Simulation summary

1. freestanding 1T-HfSe2 monolayer with one In adatom: rev-vdW-DF2 (remark: depends on the cell's size; not checked against measurements) E_f(q = 0), referenced to bulk In 0.16 eV
2. P on S's site in free-standing monolayer WS2 (2H) under 4% biaxial tension: r²SCAN+rVV10 (remark: not checked against measurements) formation energy when neutral (from black P and α-S) 1.74 eV
3. Ni on S's site in free-standing monolayer 1T-SnS2: r²SCAN+rVV10 (remark: the same atoms are lower as another defect; not checked against measurements) E_f^0 (fcc Ni and α-S references) 2.85 eV
4. 2H-WSe2 (monolayer, free-standing), defect: OH2_Se: r²SCAN+rVV10 (remark: the same atoms are lower as another defect; not checked against measurements) formation energy when neutral (from O2 gas, H2 gas and solid Se) 0.06 eV
5. substitutional Nb on the Se site in freestanding 2H-MoSe2 monolayer: r²SCAN+rVV10 (remark: a lower bound, as the guest's own compounds aren't counted; not checked against measurements) neutral defect formation energy (Mo-rich, Nb from bcc Nb) 3.04 eV, neutral defect formation energy (Se-rich, Nb from bcc Nb) 4.06 eV
6. vacancy of Mo beside O on Te's site in free-standing monolayer 2H-MoTe2: rev-vdW-DF2 (remark: not checked against measurements) formation energy when neutral (from O2 gas, bcc Mo and solid Te) 1.36 eV
7. Zr on S's site in free-standing monolayer 2H-MoS2: rev-vdW-DF2 (remark: not checked against measurements) ΔHf (q = 0) from hcp Zr and α-S 2.24 eV
8. P on N's site beside a vacancy of N in free-standing monolayer h-BN: r²SCAN+rVV10 (remark: depends on the cell's size; not checked against measurements) formation energy when neutral (from black P and N2 gas) 10.91 eV
9. Ti substitutional at the S site of freestanding single-layer 1T-HfS2: HSE (remark: depends on the cell's size; the same atoms are lower as another defect; not checked against measurements) ΔHf (q = 0) from hcp Ti and α-S 4.61 eV
10. vacancy of In beside an adatom of H in free-standing monolayer InSe: r²SCAN+rVV10 (remark: a lower bound, as the guest's own compounds aren't counted; not checked against measurements) neutral defect formation energy (In-rich, H from H2 gas) 2.07 eV, neutral defect formation energy (Se-rich, H from H2 gas) 0.87 eV